Calculated properties

- β-Si3N4(0001) carrying 6.0 F nm⁻² and 6.0 NH nm⁻², Al atom (in C4H10Al; bonded to 2 C, and to 2 F of the surface) of reacted AlEt3 (split into C4H10AlF (with F from the slab, on F) and C2H5 (on Si)), adsorption density 0.67 nm⁻²: PBEsol ΔSCF on r²SCAN+rVV10 geometries (remark: its lab check passed, but had no case like this; its calibration, in a metal, may not carry over; other products may be lower) core-level Al 2p3/2 binding energy (from the vacuum level of the adsorbate-free surface, calibrated to one measured line) 78.75 eV
- breaking of the Hf-O bond in a cluster model of HfO2, Hf(OH)2F-OHf(OH)3, by aqueous H2O2 along a pathway that preserves the latter's O-O bond, 3 additional explicit waters, etchant concentration 1 mol/L, via initial coordination of the entering group to the metal: PBE0-D3(BJ)/SMD//B3LYP-D4 (remark: this method missed its lab check; the metal has fewer neighbors than in many solids, so may react far more easily than its film; the metal may hold too few waters; ωB97M-V's barriers on metals are below measured ones; forms with a further bridge, which can be much lower, were left out) Gibbs energy barrier at 25 °C (largest rise from the reactants or any minimum reached first) 56.6 kJ/mol, log10 of the Eyring rate per bond in s⁻¹ (25 °C, 1 mol/L of etchant) 2.9
- diffusion of the pair of substitutional B and a vacancy on Si sites in bulk tetragonal WSi2: r2SCAN (remark: this method missed its lab check) migration barrier 0.70 eV
- 2H-aluminum nitride, Hf–Mg complex (Hf_Al–Mg_Al), charge -1, spin 1/2, about Cs symmetry, nucleus: N with 4 Al at 1.87 to 1.91 Å, 3.66 Å from the atom with the most spin, mean of 2 alike: DD-PBE0 on HSE06 geometries isotropic ¹⁴N hyperfine coupling a 15.2 MHz, axial ¹⁴N hyperfine coupling b (A∥ = a + 2b) 1.00 MHz, quadrupole coupling eQVzz/h of ¹⁴N -0.13 MHz, net spin on the atom (in its Voronoi cell) 0.037 electrons
- Li-Ti co-doped h-BN-like GaN (12.5% Li, 25% Ti of cation sites), constrained to be planar, relaxed lattice parameters and positions (zero stress), one Ga30Ti12Li6N48 SQS, no configurational averaging: r²SCAN+rVV10 effective coordination number of Ga 4.0, mean bond length of Ga 1.968 Å, effective coordination number of Li 4.4, mean bond length of Li 2.099 Å, effective coordination number of Ti 4.3, mean bond length of Ti 1.971 Å
- cubic zinc selenide, vacant Se lattice site, 1×10²⁰ cm⁻³ of defects in the +2 charge state, neglecting phonon-carrier scattering: r²SCAN + T-matrix and Boltzmann transport (remark: this method missed its lab check on dopants that give free carriers; the defect's scattering is probably a little low; a lower structure may have been missed; this charge state may not be the stable one) lattice thermal conductivity at 200 K 12.5 W/(m K), lattice thermal conductivity at 400 K 7.55 W/(m K), lattice thermal conductivity at 600 K 5.41 W/(m K)
- zinc-blende gallium phosphide, S–vacancy complex (S_P–Va_Ga), charge 0, spin 1, about C3v symmetry, nucleus: S with 3 Ga at 2.35 Å, part of the defect, 3.81 Å from the atom with the most spin: PBEsol on HSE06 geometries (remark: the isotropic part lacks core polarization) isotropic ³³S hyperfine coupling a -0.97 MHz, axial ³³S hyperfine coupling b (A∥ = a + 2b) -0.12 MHz
- wurtzite gallium nitride (P63mc, #186), W at an interstitial site (W_i), charge +1, spin 1/2, about Cs symmetry, nucleus: Ga with 4 N at 1.93 to 1.96 Å, 4.01 Å from the atom with the most spin, mean of 2 alike: DD-PBE0 on HSE06 geometries (remark: the sign means little, as η is near 1) quadrupole coupling eQVzz/h of ⁶⁹Ga 9.24 MHz
- pristine (001) facet of monoclinic-phase ZrO2, ordered monolayer of the amine C8H19N (R-NH2 → RNH2*, R = octyl), coverage 3.73 molecules nm⁻², 1 per surface cell: BEEF-vdW on rev-vdW-DF2 geometries (remark: this kind of calculation missed its lab check; such changes were mostly too negative; the surface may rebuild to a lower form) change in work function on coating (the step in the vacuum level, with no band bending) -2.32 eV
- anatase titanium dioxide (I41/amd, #141), Cr substituting for Ti (Cr_Ti), spin state with total moment 1 μB for defect charge +1 and 2 μB for defect charge 0: r2SCAN (remark: the host also self-traps holes; such energies were too low in their lab check) vertical emission energy if radiative (hole capture at charge 0) 0.16 eV, vertical photoionization energy (hole release from charge +1) 1.97 eV
- Ag(111) + 13.9 H/nm² (adsorbed on the bare surface), reaction 1/2 H2(g) → H(surface), periodic surface cell, 0.86 nm² in area: rev-vdW-DF2//r²SCAN+rVV10 (remark: r2SCAN+rVV10 missed its lab check) mean reaction energy (from zero up to this coverage) 0.26 eV, mean reaction energy (from 10.4 per nm² up to this coverage) 0.48 eV
- ligand redistribution SiBr4(g) + Ga(CH3)3(g) → SiBr3CH3(g) + Ga(CH3)2Br(g): ωB97X-D3(BJ) activation entropy at 298 K and 1 bar (from separated reactants, singlet path) -186.4 J/(mol K), zero-point contribution to the activation enthalpy (from separated reactants, singlet path) 8.1 kJ/mol
- amorphous ternary oxide containing indium and zinc in a mole ratio of 2 to 1, In atom (bonded to 6 O; 3.61 Å from the defect) at an O vacancy (charge +2; the missing O was bonded to 3 In; nearest metals In at 2.3 Å, In at 2.7 Å, In at 2.8 Å, Zn at 2.9 Å and Zn at 3.0 Å): LAK on r²SCAN geometries (remark: such values missed their lab check, which had only other elements; a learned potential made the glass; includes a lasting rearrangement of the glass) quadrupole coupling C_Q of ¹¹⁵In 292 MHz
- Ir(hfac) adsorbed on Ir(100), hfac: hexafluoroacetylacetonate: RPBE//rev-vdW-DF2 (remark: the same calculation in rev-vdW-DF2 missed its lab check) formation energy (against Ir(s), H2O(g), CH4(g), HF(g) and H2(g)) 12.26 eV
- (P, N)-codoped TiO2 in the α-PbO2 structure (1 P_Ti + 1 N_O in 16 f.u.), fully optimized lattice, most stable atomic arrangement found: LDA (remark: the same calculation in r2SCAN+rVV10 missed its lab check; the rutile cell is partly reconstructed; the rutile cell can't hold a distortion that may lower it; these methods wrongly put other TiO2 phases below rutile; the α-PbO2-type cell's phonons weren't tested) energy relative to the rutile phase -10.3 meV per formula unit
- bare RuAl(110), ordered monolayer of the thiol C12H23F3S (R-SH → RS* + ½ H2, R = 12,12,12-trifluorododecyl), 3.19 molecules per nm², 2 per cell: optB88-vdW on rev-vdW-DF2 geometries (remark: not checked against measurements; r2SCAN+rVV10's magnetism here may be an artefact; noisy by about 0.05 eV) work function of the uncoated surface 4.92 eV
- otherwise adsorbate-free GaSb(110) surface, reaction PH2* → PH* + H* (decomposition of an adsorbed fragment; the group's H moves to a surface Sb atom that is three or more bonds from its site, and its P atom bonds to a surface Ga atom that is two bonds from its site) at two bonded surface atoms (Ga-PH2 and Sb-H), slab model with a 1.58 nm² lateral cell: r²SCAN+rVV10 (remark: the surface rearranged as it relaxed) length of the new H-Sb bond in the product 1.70 Å, length of the new P-Ga bond in the product 2.33 Å
- gas-phase dissociative electron attachment e⁻ + ZnCl2(OMe2) → ZnCl(OMe2)⁻ (as loosely held pieces) + Cl: CCSD(T)//ωB97X-D3(BJ) (remark: not checked against measurements) thermochemical threshold energy at 0 K 2.86 eV
- gaseous Ni(EtCp)F, name: (ethylcyclopentadienyl)fluoronickel: G0W0@ωB97X-D3(BJ)//ωB97X-D3(BJ) (remark: not checked against measurements) binding energy of occupied level 25 (counted from the highest, with levels of like energy grouped) 14.1 eV, binding energy of occupied level 26 (counted from the highest, with levels of like energy grouped) 14.3 eV, binding energy of occupied level 27 (counted from the highest, with levels of like energy grouped) 14.4 eV, binding energy of occupied level 28 (counted from the highest, with levels of like energy grouped) 14.4 eV, binding energy of occupied level 29 (counted from the highest, with levels of like energy grouped) 14.5 eV, binding energy of occupied level 30 (counted from the highest, with levels of like energy grouped) 14.5 eV
- P at an Ta site in a-Cu50Ta50, site average: RPBE on r²SCAN geometries (remark: not checked against measurements; a learned potential made the glass; only 1 site gave a value; sites were chosen for an easy hop of the host's atom) barrier to hop into a neighbouring Ta vacancy 1.11 eV
- gaseous SnCl2(thf), name: dichloro(tetrahydrofuran)tin: G0W0@ωB97X-D3(BJ)//ωB97X-D3(BJ) (remark: not checked against measurements) binding energy of occupied level 14 (counted from the highest, with levels of like energy grouped) 15.8 eV, binding energy of occupied level 15 (counted from the highest, with levels of like energy grouped) 16.0 eV, binding energy of occupied level 16 (counted from the highest, with levels of like energy grouped) 18.0 eV, binding energy of occupied level 17 (counted from the highest, with levels of like energy grouped) 20.6 eV, binding energy of occupied level 18 (counted from the highest, with levels of like energy grouped) 23.5 eV, binding energy of occupied level 19 (counted from the highest, with levels of like energy grouped) 23.9 eV
- aqueous cleavage of the Si-O bond of Si(OH)2-O in the ring Si(OH)2O(SiH2O)4 (a cluster model of SiO2) by F⁻ with NH4⁺, associative reaction path, 1 M etchant as a preformed complex, 3 added explicit waters: ωB97M-V/SMD//B3LYP-D4 (remark: this method missed its lab check) Gibbs energy of the reactant complex relative to the separated reactants (25 °C) 3.8 kJ/mol, Gibbs energy of the first transition state relative to the separated reactants (Si-F forms, 25 °C) 32.8 kJ/mol, Gibbs energy of the intermediate relative to the separated reactants (adduct, 25 °C) 13.5 kJ/mol, Gibbs energy of the second transition state relative to the separated reactants (Si-O breaks, 25 °C) 54.6 kJ/mol, Gibbs energy of the product complex relative to the separated reactants (25 °C) 26.9 kJ/mol
- reaction Si2Cl6* → 2 SiCl3* on Si-terminated Mo3Si(110) precovered with 3.0 CO per nm², slab area 1.35 × 10⁻¹⁴ cm² per cell: rev-vdW-DF2 (remark: this method missed its lab check on clean surfaces' barriers; any barrier to entering the layer is left out; DFT didn't follow the whole path) energy of the transition state relative to the gas-phase reactant -0.14 eV
- a-HfO2 (6.7 F/nm²), C atom (bonded to 3 H and Al; C-Al 1.93 Å) of intact adsorbed AlMe2Cl, adsorption density 0.84 nm⁻²: r²SCAN on r²SCAN+rVV10 geometries (remark: one small patch, and a learned potential made the glass; the surface is metastable, as it has a lower form) Bader charge of C (ground state) -0.73 e, Bader charge of C (with the core hole, counting its charge) -1.39 e, adsorbate's gain of Bader electrons with the core hole (which overstates the charge transfer) 0.10
- amorphous oxide with a metal composition of In:Ga:Zn = 3:2:1, In atom (with a share of the trapped electrons; neighbours O at 2.15, 2.23, 2.23 and 2.33 Å; nearest metal Zn at 2.97 Å; 1.74 Å from the defect) at an O vacancy (charge 0; the missing O was bonded to 1 In, 1 Ga and 2 Zn; nearest metals In at 1.7 Å, Zn at 1.9 Å, Zn at 2.2 Å, Ga at 2.6 Å and In at 3.6 Å): r2SCAN (remark: such values missed their lab check, which had only other elements; a learned potential made the glass; includes a lasting rearrangement of the glass) quadrupole coupling C_Q of ¹¹⁵In -181 MHz, field-gradient asymmetry η 0.20
- amorphous ternary oxide containing gallium and zinc in a mole ratio of 5 to 1, O atom (bonded to 3 Ga; 3.26 Å from the defect) at an O vacancy (charge 0; the missing O was bonded to 2 Ga and 1 Zn; nearest metals Ga at 1.2 Å, Ga at 1.6 Å, Zn at 2.5 Å, Ga at 3.1 Å and Ga at 3.3 Å): HSE06 on r²SCAN geometries (remark: such values missed their lab check; a learned potential made the glass) quadrupole coupling C_Q of ¹⁷O 6.02 MHz
- amorphous In-Ga-Zn oxide (In:Ga:Zn = 2:3:1), O atom (bonded to 2 In, 1 Ga and 1 Zn; 3.85 Å from the defect) at interstitial H (charge -1; as H on metal; nearest metals Zn at 1.7 Å, Ga at 2.0 Å, In at 2.2 Å, In at 2.3 Å and Zn at 2.9 Å): HSE06 on r²SCAN geometries (remark: such values missed their lab check; a learned potential made the glass; usually not the lowest form at this charge; the sign means little, as η is near 1) quadrupole coupling C_Q of ¹⁷O 2.02 MHz
- molybdenum disilicide (I4/mmm, #139), Be substituting for Si (Be_Si): r2SCAN (remark: not checked against measurements; may not be converged with the cell's size) solution energy (against bulk Be and bulk Si) 0.47 eV
- GaSb (space group F-43m) doped with 5.5×10²⁰ cm⁻³ Sn occupying 3.12% of the Sb sublattice, periodically repeated neutral impurity, at the pure host's r2SCAN+rVV10 lattice constants, SOC not included: TASK on r²SCAN geometries (remark: the same calculation in HSE06 missed its lab check) calculated change in the band gap (undoped host with as many holes in jellium) 0.001 eV, rise of the absorption edge (undoped host with as many holes in jellium) 0.505 eV, optical effective mass (undoped host with as many holes in jellium) 0.307 m_e, unscreened plasma energy (undoped host with as many holes in jellium) 1.57 eV
- [Au(C3H4N2)2]⁺(aq), linear, singlet, ligand bound by 2 ring N, protonated at ring N ×2; ligand, in any protonation state: pyrazole: B3LYP-D4/C-PCM with 12 explicit outer waters mean bond length from Au to the ligand's ring N 2.027 Å, number of hydrogen bonds donated to the outer waters 2, number of hydrogen bonds accepted from the outer waters 0.00
- aqueous-phase Si–H scission by HF2⁻ in the Si(SiH3)3-H cluster model of Si, no further explicit waters, etchant at 1 mol/L, associative path: LC-ωPBE-D3(BJ)/SMD//B3LYP-D4 (remark: this method missed its lab check; with so few waters the barrier may be far off) Gibbs energy barrier at 25 °C (largest rise from the reactants or any minimum reached first) 90.9 kJ/mol, log10 of the Eyring rate per bond in s⁻¹ (25 °C, 1 mol/L of etchant) -3.1
- the reaction N2O* → N2* + O* on Mo(110) precovered with 10.7 O per nm², 1.12 nm² cell: optB88-vdW//rev-vdW-DF2 (remark: the same calculation in rev-vdW-DF2 missed its lab check on clean surfaces' barriers; the layer has a lower arrangement that the search missed; the layer rearranges into a higher form than its reference, and a lower one may exist) reverse activation barrier from the separately adsorbed products 3.26 eV, energy of the transition state relative to the gas-phase reactant -1.52 eV